Computed values

harmonic transition-state theory on optB88-vdW//rev-vdW-DF2 gives the elementary step Al(C2H5)3F* + * → Al(C2H5)2F* + C2H5* on Al-terminated Al3Ta(110) (remark: the same calculation in rev-vdW-DF2 missed its lab check on barriers) a 200 °C forward rate constant, log10(k/s⁻¹) of 7.2, a 300 °C forward rate constant, log10(k/s⁻¹) of 8.3, a 400 °C forward rate constant, log10(k/s⁻¹) of 9.0 and a log10(k_rev/s⁻¹) at 300 °C, per site at unit coverages of 6.0.